Calculations on GaSbAs₂ (R-3m, rhombohedral) with PET-MAD-S 1.6 (machine-learned potential) yield a lowest zone-centre optic mode frequency (negative when imaginary) of -76.47 cm⁻¹.
With DFT-PBEsol, we obtain for ScAlN₂ (P-4m2, tetragonal) ((001) biaxial strain, ε = -1%) a lowest zone-centre optic mode frequency (negative when imaginary) of 262.3 cm⁻¹, a mean κ_lat (T = 300 K) of 85.61 W/(m·K), a phonon thermal conductivity κ_ph in the plane normal to c at 300 K of 99.89 W/(m·K), a κ_ph ∥ c at 300 K of 57.06 W/(m·K) and an average lattice thermal conductivity of the isotopically pure crystal at 300 K of 85.67 W/(m·K).
With DFT-PBEsol, we obtain for WSnO₄ (Cmmm, orthorhombic) a transverse wave speed c_T in a polycrystalline solid of 3.195 km/s and a Θ_D (elastic) of 458.8 K.
With DFT-PBEsol, we obtain for Pd10ZnIn (C2/m) a D(E) averaged from about 0.4 eV below to about 0.4 eV above E_F of 1.041 states/eV per atom, an isotropic shear modulus μ (Hill approximation) of 55.49 GPa, a Young's modulus (Voigt–Reuss–Hill average) of 151.5 GPa, a ν_VRH of 0.365, a speed of sound (longitudinal, polycrystalline) of 4.739 km/s and a transverse wave speed c_T in a polycrystalline solid of 2.182 km/s.
Calculations on TiPtTe₄ (P-3m1, trigonal) with hybrid DFT (HSE06) (remark: doubtful: it includes the strain energy of another functional's geometry) yield a ΔE_f of -0.65 eV per atom.
Calculations on rock-salt ScS (Fm-3m) with r²SCAN-L yield a D(E) averaged from about 0.2 eV below to about 0.2 eV above E_F of 0.546 states/eV per atom and an average Fermi velocity of 7.074 10⁵ m/s.
Calculations on Ti₄AlC₂As (P-6m2, hexagonal) with DFT (r2SCAN) yield a D(E) averaged from about 0.2 eV below to about 0.2 eV above E_F of 0.537 states/eV per atom.
With hybrid DFT (HSE06), we obtain for PtIn₂ (Fm-3m, cubic) (+2.25% [110] uniaxial strain) a theoretical energy gap of 0.00 eV.